Calculated properties

silicon dangling bond backed by two Si and one Ge near the interface of HfO2/SiO2 on Si0.75Ge0.25(001) biaxially strained to Si, 0.4 Å into the Si0.75Ge0.25 from interface 1, the upper (001) face of Si0.75Ge0.25 against SiO2, total charge 0, reaction: Si-H + HF → Si-F + H2 by HSE06 (remark: one path at one site in one model; the molecule starts bonded to another atom; not checked against measurements) => initial-state energy E_IS referenced to the isolated neutral passivated dangling bond and HF(g) -0.84 eV
a Ge dangling bond (backed by two Si and one Ge) near the interface of SiO2 on relaxed Si0.5Ge0.5(001), 0.5 Å into the Si0.5Ge0.5 from interface 2, total charge 0, reaction: Ge-H + HF → Ge-F + H2 by r2SCAN (remark: one path at one site in one model; not checked against measurements) => initial-state energy E_IS referenced to the isolated neutral passivated dangling bond and HF(g) -0.03 eV, saddle-point energy measured from the neutral passivated site and a gas-phase HF molecule at infinite separation 1.43 eV, reaction energy referenced to isolated reactants, with the products fully separated -0.31 eV
a Si dangling bond (backed by three C) near the interface of nitrided SiO2 on the polar faces of 4H-SiC, 0.7 Å into the 4H-SiC from interface 1, the Si face, (0001), of 4H-SiC against nitrided SiO2, total charge 0, reaction: Si-H + HF → Si-F + H2 by r2SCAN (remark: one path at one site in one model; not checked against measurements) => initial-state energy E_IS referenced to the isolated neutral passivated dangling bond and HF(g) -0.13 eV, saddle-point energy measured from the neutral passivated site and a gas-phase HF molecule at infinite separation 1.55 eV, reaction energy referenced to isolated reactants, with the products fully separated -1.36 eV
SiO2 on Si(001), Si dangling bond (backed by three Si, a centre of the Pb family) near the interface, 0.9 Å into the Si from interface 1, total charge 0, reaction: Si-H + HF → Si-F + H2 by HISS (remark: one path at one site in one model; not checked against measurements) => initial-state energy E_IS referenced to the isolated neutral passivated dangling bond and HF(g) 0.10 eV, saddle-point energy measured from the neutral passivated site and a gas-phase HF molecule at infinite separation 1.74 eV, relative energy of the final state (zero = neutral passivated site alone + HF gas) -0.68 eV, reaction energy referenced to isolated reactants, with the products fully separated -0.80 eV